Calculations on orthorhombic BiF3 (101) on top of hexagonal SrIn2P2 (0001) with r2SCAN+rVV10 with HSE06 band edges (remark: this method missed its lab check) yield a conduction band offset of the film with respect to the substrate of -0.04 eV.

With r2SCAN+rVV10 with dielectric-dependent hybrid r2SCAN band edges, we obtain for tetragonal Si3Ge (112) [diamond structure (110)] on top of tetragonal CuAlS2 (110) (remark: not checked against measurements) a conduction band offset of the film with respect to the substrate of -0.96 eV.

Calculations on cubic La2O3 (110) on top of cubic PbS (110) with r2SCAN+rVV10 with HSE06 band edges (remark: this method missed its lab check) yield a conduction band offset of the film with respect to the substrate of 2.35 eV.

Calculations on P-3m1 La2O2S(0001) on Fm-3m PbTe(111) with r2SCAN+rVV10 with HSE06 band edges (remark: this method missed its lab check) yield a conduction band offset of the film with respect to the substrate of 2.06 eV.